## triclinic K₁₆Ti₁₅OsS₄₀ (space group P1)
r²SCANh results
formation energy: -1.52 eV/atom